Simulation summary

At the TASK on r2SCAN geometries level, 4H-SiC (P63mc) with Al on 2.78% of the C sites (1.3×10²¹ cm⁻³) (periodic array of neutral dopants, site beside 4 Si (quasi-cubic), at the undoped r2SCAN lattice, site symmetry 3m, no spin-orbit coupling) (remark: not checked against measurements; another form is close in energy, and other methods may prefer it) shows a band velocity relative to the undoped band's (corrected for the array's band folding, valence band, at the level that one hole per dopant would reach) of 0.95, a Bloch spectral weight retained by the unfolded valence band at the level corresponding to one hole per dopant of 76 %, a share of the band on Al (valence band, at the level that one hole per dopant would reach) of 0.3 % and a share of the band on the replaced atom before doping (valence band, at the level that one hole per dopant would reach) of 2.0 %.
At the r2SCAN level, InGaZnO4 (R3m) with Be on 11.1% of the Zn sites (1.4×10²¹ cm⁻³) (crystal with Ga and Zn in separate layers, periodic array of neutral dopants, at the undoped r2SCAN lattice, no spin-orbit coupling) (remark: not checked against measurements) shows a relative conduction band velocity at E$_{F}$ assuming one electron per dopant (doped over undoped, with the dopant-array band-folding correction) of 0.98, an unfolded CB spectral weight at E$_{F}$ assuming 1 e⁻ per dopant of 98 %, a proportion of conduction-band wavefunction weight on Be sites at E$_{F}$ assuming one electron per dopant of 0.3 % and a CB weight on replaced host atom (undoped, at E$_{F}$ for n = N$_{dopant}$) of 0.8 %.
At the r2SCAN level, the F-43m GaAs host with silicon incorporated at 1.56% of the gallium lattice positions (3.4×10²⁰ cm⁻³) (periodic charge-neutral doping, pristine r2SCAN lattice constants, SOC not included) (remark: not checked against measurements) shows a Fermi-surface band velocity as a fraction of the undoped band's, corrected for folding by the dopant superlattice of 0.97, a spectral weight of the unfolded band at the Fermi surface of 97 %, a contribution of silicon orbitals to the band on the Fermi surface (FS) of 5.1 % and a Fermi-surface band character from the original atom on the dopant site, before substitution of 0.9 %.
At the TASK on r2SCAN+rVV10 geometries level, 2H-WS$_{2}$ (P63/mmc) with a substitutional P_S density of 5.7×10²⁰ cm⁻³ (1.56% of the S sublattice) (non-SOC calculation, bulk layered phase, ordered array of charge-neutral dopants, undoped lattice constants from r2SCAN+rVV10) (remark: not checked against measurements) shows a Fermi-surface band velocity as a fraction of the undoped band's, corrected for folding by the dopant superlattice of 0.95, a spectral weight of the unfolded band at the Fermi surface of 80 %, a contribution of phosphorus orbitals to the band on the Fermi surface (FS) of 5.5 % and a Fermi-surface band character from the original atom on the dopant site, before substitution of 0.5 %.
At the HSE06 on r2SCAN geometries level, As-doped Si$_{3}$Ge (P-4m2, 1.5×10²¹ cm⁻³, 4.17% of Si sites substituted) (ordered alloy, periodic array of neutral dopants, site beside 2 Si and 2 Ge, at the undoped r2SCAN lattice, site symmetry mm2, no spin-orbit coupling) (remark: not checked against measurements; another form is close in energy, and other methods may prefer it) shows a Fermi-surface band velocity as a fraction of the undoped band's, corrected for folding by the dopant superlattice of 0.98, a spectral weight of the unfolded band at the Fermi surface of 91 %, a contribution of arsenic orbitals to the band on the Fermi surface (FS) of 7.2 % and a Fermi-surface band character from the original atom on the dopant site, before substitution of 3.0 %.
At the r2SCAN level, InAs (space group F-43m) doped with Be to 1.1×10²¹ cm⁻³ (6.25% substitution of In) (periodic doping, neutral charge state, lattice vectors held at pristine r2SCAN+rVV10 values, SOC off) (remark: not checked against measurements) shows a Fermi-surface band velocity as a fraction of the undoped band's, corrected for folding by the dopant superlattice of 0.96, a spectral weight of the unfolded band at the Fermi surface of 96 %, a contribution of beryllium orbitals to the band on the Fermi surface (FS) of 0.8 % and a Fermi-surface band character from the original atom on the dopant site, before substitution of 1.7 %.
According to HSE06 on r2SCAN geometries, heavily lutetium-doped ZnO (P63mc, 2.78% of the zinc replaced, 1.2×10²¹ dopant atoms/cm³) (periodic charge-neutral doping, pristine r2SCAN lattice constants, SOC not included) (remark: not checked against measurements) has a Fermi-surface band velocity as a fraction of the undoped band's, corrected for folding by the dopant superlattice of 1.02, a spectral weight of the unfolded band at the Fermi surface of 99 %, a contribution of lutetium orbitals to the band on the Fermi surface (FS) of 1.6 % and a Fermi-surface band character from the original atom on the dopant site, before substitution of 1.3 %.
At the r2SCAN level, P6_3mc GaN with a substitutional Si_N concentration of 9.2×10²⁰ cm⁻³ (2.08% of N sites) (periodic charge-neutral doping, pristine r2SCAN lattice constants, SOC not included) (remark: not checked against measurements) shows a band velocity relative to the undoped band's (corrected for the array's band folding, valence band, at the level that one hole per dopant would reach) of 0.92, a Bloch spectral weight retained by the unfolded valence band at the level corresponding to one hole per dopant of 73 %, a share of the band on Si (valence band, at the level that one hole per dopant would reach) of 0.6 % and a share of the band on the replaced atom before doping (valence band, at the level that one hole per dopant would reach) of 1.6 %.
According to TASK on r2SCAN geometries, the F-43m InAs host with silicon incorporated at 3.7% of the arsenic lattice positions (6.6×10²⁰ cm⁻³) (periodic doping, neutral charge state, lattice vectors held at pristine r2SCAN+rVV10 values, SOC off) (remark: not checked against measurements) has a Fermi-surface band velocity as a fraction of the undoped band's, corrected for folding by the dopant superlattice of 1, a spectral weight of the unfolded band at the Fermi surface of 89 %, a contribution of silicon orbitals to the band on the Fermi surface (FS) of 6.0 % and a Fermi-surface band character from the original atom on the dopant site, before substitution of 2.8 %.
At the TASK on r2SCAN geometries level, β-Ga2O3 (C2/m) with Hf on 4.17% of the Ga sites (1.6×10²¹ cm⁻³) (periodic array of neutral dopants, site beside 6 O, at the undoped r2SCAN lattice, site symmetry m, no spin-orbit coupling) (remark: not checked against measurements) shows a Fermi-surface band velocity as a fraction of the undoped band's, corrected for folding by the dopant superlattice of 0.99, a spectral weight of the unfolded band at the Fermi surface of 97 %, a contribution of hafnium orbitals to the band on the Fermi surface (FS) of 0.8 % and a Fermi-surface band character from the original atom on the dopant site, before substitution of 2.1 %.
At the TASK on r2SCAN geometries level, Ge (Fd-3m) doped with 1.85 at.% substitutional As (8.1×10²⁰ cm⁻³) (periodic dopants in the neutral charge state, undoped r2SCAN lattice vectors, spin-orbit effects omitted, bottom of the conduction band taken at L) (remark: not checked against measurements) shows a Fermi-surface band velocity as a fraction of the undoped band's, corrected for folding by the dopant superlattice of 0.98, a spectral weight of the unfolded band at the Fermi surface of 73 %, a contribution of arsenic orbitals to the band on the Fermi surface (FS) of 7.3 % and a Fermi-surface band character from the original atom on the dopant site, before substitution of 1.9 %.
At the HSE06 on r2SCAN geometries level, SiGe (F-43m) with In on 3.12% of the Si sites (7.3×10²⁰ cm⁻³) (ordered alloy, periodic array of neutral dopants, at the undoped r2SCAN lattice, no spin-orbit coupling) (remark: not checked against measurements) shows a Fermi-surface band velocity as a fraction of the undoped band's, corrected for folding by the dopant superlattice of 0.98, a spectral weight of the unfolded band at the Fermi surface of 78 %, a contribution of indium orbitals to the band on the Fermi surface (FS) of 6.9 % and a Fermi-surface band character from the original atom on the dopant site, before substitution of 1.3 %.
At the TASK on r2SCAN geometries level, the F-43m SiGe host with thallium incorporated at 1.56% of the germanium lattice positions (3.7×10²⁰ cm⁻³) (ordered alloy, neutral dopants in a periodic supercell, undoped r2SCAN lattice parameters, without SOC) (remark: not checked against measurements) shows a Fermi-surface band velocity as a fraction of the undoped band's, corrected for folding by the dopant superlattice of 0.93, a spectral weight of the unfolded band at the Fermi surface of 78 %, a contribution of thallium orbitals to the band on the Fermi surface (FS) of 6.8 % and a Fermi-surface band character from the original atom on the dopant site, before substitution of 1.0 %.
At the r2SCAN level, P-substituted 4H-SiC (P63mc, 6.25% of Si atoms replaced, dopant density 3.0×10²¹ cm⁻³) (dopants: neutral and periodic, site: quasi-cubic, neighbors: 4 C, lattice: undoped r2SCAN, site symmetry: 3m, SOC: off) (remark: not checked against measurements; another form is close in energy, and other methods may prefer it) shows a Fermi-surface band velocity as a fraction of the undoped band's, corrected for folding by the dopant superlattice of 0.98, a spectral weight of the unfolded band at the Fermi surface of 86 %, a contribution of phosphorus orbitals to the band on the Fermi surface (FS) of 17 % and a Fermi-surface band character from the original atom on the dopant site, before substitution of 4.5 %.
According to HSE06 on r2SCAN geometries, Br-substituted SnO$_{2}$ (P42/mnm, O-site dopant fraction x = 2.08%, N_Br = 1.1×10²¹ cm⁻³) (periodic array of neutral dopants, at the undoped r2SCAN lattice, site symmetry m, no spin-orbit coupling) (remark: not checked against measurements; another form is close in energy, and other methods may prefer it) has a Fermi-surface band velocity as a fraction of the undoped band's, corrected for folding by the dopant superlattice of 1.02, a spectral weight of the unfolded band at the Fermi surface of 95 %, a contribution of bromine orbitals to the band on the Fermi surface (FS) of 1.7 % and a Fermi-surface band character from the original atom on the dopant site, before substitution of 0.9 %.
At the r2SCAN level, In2O3 (Ia-3) with Ta on 3.12% of the In sites (9.5×10²⁰ cm⁻³) (periodic array of neutral dopants, site beside 6 O, at the undoped r2SCAN lattice, site symmetry 2, no spin-orbit coupling) (remark: not checked against measurements; another form is close in energy, and other methods may prefer it) shows a Fermi-surface band velocity as a fraction of the undoped band's, corrected for folding by the dopant superlattice of 0.92, a spectral weight of the unfolded band at the Fermi surface of 91 %, a contribution of tantalum orbitals to the band on the Fermi surface (FS) of 3.8 % and a Fermi-surface band character from the original atom on the dopant site, before substitution of 1.7 %.
At the r2SCAN level, the F-43m SiGe host with carbon incorporated at 1.56% of the germanium lattice positions (3.7×10²⁰ cm⁻³) (ordered alloy, neutral dopants in a periodic supercell, undoped r2SCAN lattice parameters, without SOC) (remark: not checked against measurements) shows a relative conduction band velocity at E$_{F}$ assuming one electron per dopant (doped over undoped, with the dopant-array band-folding correction) of 0.96, an unfolded CB spectral weight at E$_{F}$ assuming 1 e⁻ per dopant of 83 %, a proportion of conduction-band wavefunction weight on C sites at E$_{F}$ assuming one electron per dopant of 2.6 % and a CB weight on replaced host atom (undoped, at E$_{F}$ for n = N$_{dopant}$) of 0.8 %.
According to r2SCAN, SiGe (F-43m) with P on 0.926% of the Ge sites (2.2×10²⁰ cm⁻³) (ordered alloy, periodic array of neutral dopants, at the undoped r2SCAN lattice, no spin-orbit coupling) (remark: not checked against measurements) has a Fermi-surface band velocity as a fraction of the undoped band's, corrected for folding by the dopant superlattice of 0.98, a spectral weight of the unfolded band at the Fermi surface of 95 %, a contribution of phosphorus orbitals to the band on the Fermi surface (FS) of 2.6 % and a Fermi-surface band character from the original atom on the dopant site, before substitution of 0.5 %.
According to TASK on r2SCAN geometries, β-Ga2O3 (C2/m) with Cl on 1.67% of the O sites (9.5×10²⁰ cm⁻³) (periodic array of neutral dopants, site beside 3 Ga (1 of them tetrahedral), at the undoped r2SCAN lattice, no spin-orbit coupling) (remark: not checked against measurements) has a Fermi-surface band velocity as a fraction of the undoped band's, corrected for folding by the dopant superlattice of 0.99, a spectral weight of the unfolded band at the Fermi surface of 98 %, a contribution of chlorine orbitals to the band on the Fermi surface (FS) of 0.9 % and a Fermi-surface band character from the original atom on the dopant site, before substitution of 0.8 %.
At the TASK on r2SCAN geometries level, R3m InGaZnO$_{4}$ with 11.1% of the In atoms replaced by Ge (1.4×10²¹ cm⁻³) (Ga and Zn on separate crystal planes, periodically arranged neutral dopants, cell fixed to the undoped r2SCAN one, spin-orbit interaction omitted) (remark: not checked against measurements) shows a Fermi-surface band velocity as a fraction of the undoped band's, corrected for folding by the dopant superlattice of 0.99, a spectral weight of the unfolded band at the Fermi surface of 95 %, a contribution of germanium orbitals to the band on the Fermi surface (FS) of 4.9 % and a Fermi-surface band character from the original atom on the dopant site, before substitution of 2.8 %.
According to TASK on r2SCAN geometries, SiGe (F-43m) with Ga on 6.25% of the Ge sites (1.5×10²¹ cm⁻³) (ordered alloy, periodic array of neutral dopants, at the undoped r2SCAN lattice, no spin-orbit coupling) (remark: not checked against measurements) has a Fermi-surface band velocity as a fraction of the undoped band's, corrected for folding by the dopant superlattice of 1, a spectral weight of the unfolded band at the Fermi surface of 86 %, a contribution of gallium orbitals to the band on the Fermi surface (FS) of 8.0 % and a Fermi-surface band character from the original atom on the dopant site, before substitution of 3.8 %.
According to LAK on r2SCAN geometries, the F-43m SiGe host with tin incorporated at 0.926% of the silicon lattice positions (2.2×10²⁰ cm⁻³) (ordered alloy, neutral dopants in a periodic supercell, undoped r2SCAN lattice parameters, without SOC) (remark: not checked against measurements) has a relative conduction band velocity at E$_{F}$ assuming one electron per dopant (doped over undoped, with the dopant-array band-folding correction) of 1, an unfolded CB spectral weight at E$_{F}$ assuming 1 e⁻ per dopant of 99 %, a proportion of conduction-band wavefunction weight on Sn sites at E$_{F}$ assuming one electron per dopant of 0.6 % and a CB weight on replaced host atom (undoped, at E$_{F}$ for n = N$_{dopant}$) of 0.4 %.
According to TASK on r2SCAN+rVV10 geometries, 2H-MoTe2 (P63/mmc) with Nb on 12.5% of the Mo sites (1.6×10²¹ cm⁻³) (bulk layered crystal, periodic array of neutral dopants, at the undoped r2SCAN+rVV10 lattice, no spin-orbit coupling) (remark: not checked against measurements; the band is ill-defined at some k-points; the mass is rough, as the band is strongly mixed) has a Fermi-surface band velocity as a fraction of the undoped band's, corrected for folding by the dopant superlattice of 0.92.
At the r2SCAN level, InAs (space group F-43m) doped with S to 1.1×10²¹ cm⁻³ (6.25% substitution of As) (periodic doping, neutral charge state, lattice vectors held at pristine r2SCAN+rVV10 values, SOC off) (remark: not checked against measurements) shows a Fermi-surface band velocity as a fraction of the undoped band's, corrected for folding by the dopant superlattice of 0.99, a spectral weight of the unfolded band at the Fermi surface of 90 %, a contribution of sulfur orbitals to the band on the Fermi surface (FS) of 4.6 % and a Fermi-surface band character from the original atom on the dopant site, before substitution of 2.8 %.